Simulation summary

tetragonal LaCuAuGe₂ (100) [I-4m2], 4.3 Å thick film / TM / work function: 4.04 eV
Zn7Al [Fm-3m], neutral Zn vacancy (next to 12 Zn), 32-atom cell, Al-rich / r2SCAN+D3(BJ) (remark: doubtful) / defect formation energy: 0.43 eV
tetragonal CaRu₂GeAs (100) [I4mm], 4.2 Å thick film / r2SCAN meta-GGA / density of states within about 0.2 eV of the Fermi level: 0.924 states/eV per atom
trigonal W₃MoSe₃Te₅ [P3m1], substitutional Pt on the W site (PtW) (next to 6 Se), on 1 of 9 sublattice sites / rVV10 (remark: doubtful: the moment doesn't fit the electron count, so bands are partly filled on this k-mesh) / net spin moment of the cell: 1.007 μB / largest spin moment on one atom: 0.323 μB
Cd4Zn4S7Te [Pm], neutral Te-on-Cd antisite (site 4 of 4), 32-atom cell, from the pure elements / BEEF-vdW (remark: doubtful: it includes the strain energy of another functional's geometry) / defect formation energy: 3.11 eV
cubic zinc peroxide, substitutional Mg on the Zn site (MgZn), on 1 of 16 sublattice sites / optPBE-vdW / substitution energy: -3.12 eV
monoclinic Mg₃Ga₂SnO₈ [Cm], substitutional Cu on the Mg site (CuMg) (site 1 of 3), on 1 of 6 sublattice sites / r2SCAN+D3(BJ) / net spin moment of the cell: 1 μB / largest spin moment on one atom: 0.708 μB
rhombohedral ScSiSe₃ [R-3], freestanding sheet, 1 layer thick / r2SCAN+D3(BJ) / ionization potential: 6.49 eV
Ra2SrPo3 [P-3m1] / PET-MAD-S 1.6 (machine-learned potential) / elastic constant C44: 25.83 GPa / Poisson's ratio (Hill average): 0.244 / longitudinal speed of sound in a polycrystal: 2.819 km/s / transverse speed of sound in a polycrystal: 1.640 km/s / elastic Debye temperature: 151.2 K
Tl2MnSnCl6 [R-3], (11-20) surface, 7.4 Å film / PBEsol+DMFT (remark: not the ground state) / largest lasting moment of a d shell in the paramagnet: 4.846 μB / largest instantaneous moment of a d shell: 4.862 μB
Sr2AlNbO6 [Fm-3m], Pb substituting for Al, 1 in 4 / DFT (PBEsol) / substitution energy: 8.51 eV
trigonal LuAuAl [P31m], substitutional Hf on the Lu site (HfLu), on 1 of 9 sublattice sites / r2SCAN meta-GGA / substitution energy: 0.76 eV
monoclinic Hf₂IrSi₂ [C2/m], substitutional Zn on the Si site (ZnSi), on 1 of 12 sublattice sites / SOGGA (remark: doubtful: it includes the strain energy of another functional's geometry) / substitution energy: 1.35 eV
Ti3Sn [Pm-3m] / mTASK / density of states within about 0.4 eV of the Fermi level: 1.069 states/eV per atom
tetragonal Al₂Te₂Se [I4₁md] / WC / computed band gap: 1.67 eV
WGe2 [Pnma], (001) surface, 17.1 Å film / DFT (PBEsol) / work function: 4.14 eV